Simulation summary

## NiCl2(10-14) facet, reaction Ni* + Cl* + CF3COOH(g) → Ni(CF3COO)* + HCl(g) at a top Ni atom (originally bonded to 5 Cl), 1.44 nm^2 surface supercell
rev-vdW-DF2//r²SCAN+rVV10 results
remark: not checked against measurements
reaction energy of the ligand's uptake: 0.45 eV

## gas-phase reaction SiH3(OSiMe3) → SiH2 + SiMe3(OH)
ωB97M-V//PBE0-D3(BJ) results
remark: not checked against measurements
enthalpy of activation at 298 K (one step): 330.8 kJ mol⁻¹
single-step barrier height in Gibbs free energy at 298 K and 1 bar: 331 kJ mol⁻¹
single-step barrier height in Gibbs free energy at 500 K and 1 bar: 331 kJ mol⁻¹
single-step barrier height in Gibbs free energy at 700 K and 1 bar: 329 kJ mol⁻¹

## gas-phase reaction BF(OH)2 → B(OH)2 + F
a collision-limit estimate on PBE0-D3(BJ) results
remark: not checked against measurements
log10 of an upper bound on the high-pressure rate constant in s⁻¹ at 200 °C: -58.2
log10 of an upper bound on the high-pressure rate constant in s⁻¹ at 300 °C: -45.1
log10 of an upper bound on the high-pressure rate constant in s⁻¹ at 400 °C: -35.8

## a-Al2O3 (7.2 OH/nm²), pentakis(dimethylamido)tantalum adsorbed, simulation cell cross-section 1.11 nm²
transition-state theory on rev-vdW-DF2//r²SCAN+rVV10 results
remark: not checked against measurements; crowded by its periodic images; includes a rearrangement of the surface; one patch of a glass that a learned potential made; the slab has a lower form
Arrhenius E_des for intact molecular desorption at 250 °C: 1.17 eV
log10 of the first-order rate constant for molecular desorption in s⁻¹ at 150 °C: 8.2
log10 of the first-order rate constant for molecular desorption in s⁻¹ at 250 °C: 10.9
log10 of the first-order rate constant for molecular desorption in s⁻¹ at 350 °C: 12.7

## F-passivated 2×1 Si(100) surface with each dimer atom capped by a single F, one impact of a neutral 15 eV Ar atom, incident along the normal, aimed at a point 0.1 Å from the highest atom, which is F, on a line that passes 0.11 Å from F 1.5 Å above the top and 0.60 Å from Si at the top, slab at 0 K, depths below the host's highest atom, negative above it
r²SCAN molecular dynamics results
remark: the total energy wasn't well conserved; one trajectory, not a mean
potential energy gained by the system at time 1.3 fs: -0.01 eV
potential energy gained by the system at time 8.9 fs: 0.13 eV
potential energy gained by the system at time 16.7 fs: 1.84 eV
potential energy gained by the system at time 23.9 fs: 6.58 eV
potential energy gained by the system at time 28.5 fs: 7.35 eV
potential energy gained by the system at time 70 fs: 8.58 eV

## dissociative ionization of gas-phase GeF2Cl2 by electron impact to give GeFCl2⁺ + F + 2e⁻
CCSD(T)//ωB97X-D3(BJ) results
remark: not checked against measurements
thermochemical threshold Eth(0 K): 14.13 eV

## reaction Nb(CH3O)5(g) + 2 SiCl4(g) → NbSi2(s) + 5 CO(g) + 7/2 H2(g) + 8 HCl(g)
RPBE//rev-vdW-DF2 results
remark: this method missed its lab check, putting depositions too far uphill
reaction energy from total electronic energies: 13.73 eV
Gibbs free energy of reaction at 200 °C and 1 bar partial pressure of each gas: 3.14 eV
Gibbs free energy of reaction at 300 °C and 1 bar partial pressure of each gas: 1.31 eV
Gibbs free energy of reaction at 400 °C and 1 bar partial pressure of each gas: -0.51 eV

## Mn at the Σ9 symmetric tilt grain boundary with [1-10] tilt axis and (114) habit plane in fcc Cu, substitutional at a Cu site 3.2 Å from the GB plane, one solute per 1.08 nm²
r2SCAN results
remark: this method missed its lab check
dopant or impurity segregation energy, bulk Cu substitutional site as zero (negative if trapped): 0.04 eV

## the reaction Ti(NH2)(HI)I3* → Ti(NH2)I3* + HI* on N/Ti-terminated TiN(100)
optB88-vdW//rev-vdW-DF2 results
remark: this method puts whole depositions too far uphill; a pose with a barely broken bond is lower
reaction energy relative to isolated adsorbed species, without coadsorbate interactions: -1.25 eV

## [BF2(OH)(H2O)] in water, singlet tetrahedral complex
ωB97M-V/SMD//B3LYP-D4 with no outer waters results
highest occupied MO energy: -11.674 eV
LUMO energy (may be a diffuse state): 0.617 eV
solvation energy ΔE_solv in implicit solvent: -93.3 kJ mol⁻¹
μ: 7.17 D

## Cu(cyclo[CCHCHCHCH])(P(CH3)3) adsorbed on Al-terminated θ-CuAl2(001)
rev-vdW-DF2 results
remark: some starts fell apart, so it may be short-lived
net QTAIM charge on the adsorbate: -1.39 e
change in work function due to adsorption of one adsorbate per 1.83 nm²: -0.59 eV
top harmonic vibrational frequency of the adsorbed species: 3118 1/cm

## zinc-blende indium monoarsenide [F-43m], carbon-on-arsenic substitution, net charge -1 per defect, number density 1 x 10^20/cm^3, scattering by free charge carriers excluded
PBEsol (partly with r²SCAN force constants) + T-matrix and Boltzmann transport results
remark: the same calculation in r2SCAN missed its lab check on dopants that give free carriers; the defect's scattering is probably a little low; the host's gap nearly or wholly closes in this functional
lattice thermal conductivity at 300 K with a boundary scattering length of 20 nm: 2.63 W/(m·K)
lattice thermal conductivity at 300 K with a boundary scattering length of 100 nm: 5.26 W/(m·K)
lattice thermal conductivity at 300 K with a boundary scattering length of 1000 nm: 10.1 W/(m·K)

## amorphous mixed oxide of indium, gallium and zinc in the atomic proportions 5:1:3, Zn atom (bonded to 4 O; 2.71 Å from the defect) at an O vacancy holding two H (charge +2; as one H on metal and a hydroxyl; the missing O was bonded to 3 In and 1 Zn; nearest metals In at 2.1 Å, In at 2.1 Å, In at 2.6 Å, Zn at 2.7 Å and In at 3.6 Å)
r2SCAN results
remark: not checked against measurements; a learned potential made the glass; includes a lasting rearrangement of the glass; without the cell's charged background, about 0.2 eV higher per unit of positive charge; with the core hole its sign may differ
Zn 1s binding energy shift in the initial-state approximation, relative to the Zn mean in the pristine film: 0.08 eV
Zn 1s binding energy shift without final-state effects, relative to the same atom in the absence of the defect: 0.15 eV

## reaction Mo(Cp)* + O* → Mo* + cyclo[CH(O)CHCHCHCH]* on Mo(111)
RPBE//rev-vdW-DF2 results
remark: a lower path, on which other bonds change too, may exist; only an estimate, as no saddle converged
activation energy Ea (reference: reactants adsorbed separately): 3.56 eV

## amorphous mixed oxide of indium, gallium and zinc in the atomic proportions 1:1:2, In atom (bonded to 5 O at 2.08 to 2.13 Å), undefected host, quenched structure no. 2
HSE06 on r²SCAN geometries results
remark: such values missed their lab check, which had only other elements; a learned potential made the glass
C_Q (e²qQ/h) of ¹¹⁵In: 305 MHz

## reaction of adsorbed WOF4 with adsorbed SiH3 to form adsorbed WOF3 and SiH3F on W(110)
harmonic transition-state theory on r²SCAN+rVV10//rev-vdW-DF2 results
remark: the same calculation in rev-vdW-DF2 missed its lab check on barriers
log10 of the forward rate constant in s⁻¹ at 200 °C, per site at unit coverages: 6.9
log10 of the forward rate constant in s⁻¹ at 300 °C, per site at unit coverages: 8.0
log10 of the forward rate constant in s⁻¹ at 400 °C, per site at unit coverages: 8.8
log₁₀(k_−1/s⁻¹), reverse step, per site with θ = 1 for each reacting adsorbate, T = 300 °C: -2.2